Crystal	Space group	Method	Electron-phonon coupling parameter λel-ph
tetragonal KNi4Be2As2	P4/mmm, No. 123	linear response in PBEsol	0.26
hexagonal ordered Hf0.5Ti1.5Al	P-6m2, No. 187	linear response in PBEsol	0.48
hexagonal InTaS2	P-6m2, No. 187	linear response in PBEsol	0.45
L21 Ni2ZrAl	-	linear response in PBEsol	0.91
La2TeI2	R-3m	linear response in PBEsol	0.40
CsRhAuAs	P4/nmm	linear response in PBEsol	0.22
hexagonal Ir2Pt7B	P-6m2, No. 187	linear response in PBEsol	0.49
rock-salt titanium mononitride	Fm-3m, No. 225	linear response in PBEsol	0.66
BaSrNb2O6	Fm-3m	linear response in PBEsol	0.21